Simulation summary

Formula	System	Theory	Remark	Base-10 logarithm of the equilibrium fractional coverage of the intact adsorbate at 250 °C, without reactions
pristine Cu(111)	(1-ethyl-1,4-cyclohexadiene)(ethylbenzene)ruthenium adsorbed on a full inhibitor layer of pyridine (bound by pyridine → C5H4N* + ½ H2; 4.7 per nm²), less one molecule per cell,, A = 1.48 nm², P = 10 Pa	transition-state theory on r2SCAN+rVV10	not checked against measurements; with estimated vibrations	-7.1